monoclinic La3CoZn (space group No. 12) was studied in DFT (r2SCAN) (remark: another defect is cheaper), where its lowest antisite pair formation energy equals 0.66 eV.

Within DFT (r2SCAN), orthorhombic MgNiGe (space group No. 62) is found to have a lowest antisite pair formation energy of 2.00 eV.

Within DFT (r2SCAN), rhombohedral Ga2Ti5N3 (space group No. 166) is found to have a lowest antisite pair formation energy of 3.80 eV.

Within DFT (r2SCAN), orthorhombic AgInS2 is found to have a lowest antisite pair formation energy of 1.18 eV.

Within hybrid DFT (HSE06), monoclinic Zn2HfO4 (space group No. 12) is found to have a lowest antisite pair formation energy of 1.77 eV.

MnFe4SiB2 (space group C2/m) (elements: metals) was studied in DFT (r2SCAN), where its lowest antisite pair formation energy equals -0.03 eV.

rhombohedral MnCo5Al4 (space group No. 166) (elements: metals) was studied in DFT (r2SCAN), where its lowest antisite pair formation energy equals 0.14 eV.

Within DFT (r2SCAN), cubic MnAs3 (space group No. 204) is found to have a lowest antisite pair formation energy of 1.80 eV.

Nb3Zn3C (space group Fd-3m) was studied in DFT (r2SCAN), where its lowest antisite pair formation energy equals 3.63 eV.

Within DFT (r2SCAN), hexagonal ScCd3 (space group No. 194) is found to have a lowest antisite pair formation energy of 1.34 eV.

Within DFT (r2SCAN), cubic MgRh2S4 (space group No. 227) is found to have a lowest antisite pair formation energy of 1.62 eV.

Within DFT (r2SCAN), ZrSi2-type HfSi2 is found to have a lowest antisite pair formation energy of 3.56 eV.

monoclinic CuGa3As2Te2 (space group No. 5) (elements: metals) was studied in r2SCAN+rVV10, where its lowest antisite pair formation energy equals 0.20 eV.

monoclinic BaPd2Bi2 (space group No. 11) was studied in r2SCAN+rVV10 (remark: another defect is cheaper), where its lowest antisite pair formation energy equals 1.74 eV.

Within DFT (r2SCAN), hexagonal Ti2Co12P7 (space group No. 174) is found to have a lowest antisite pair formation energy of 1.31 eV.

Within r2SCAN+rVV10, orthorhombic AgCd2AlS4 (space group No. 31) (elements: metals) is found to have a lowest antisite pair formation energy of 0.31 eV.

SrAg2SiSe4 (space group I222) was studied in r2SCAN+rVV10, where its lowest antisite pair formation energy equals 0.93 eV.

Within DFT (r2SCAN), A15 Nb3Ga is found to have a lowest antisite pair formation energy of -0.09 eV.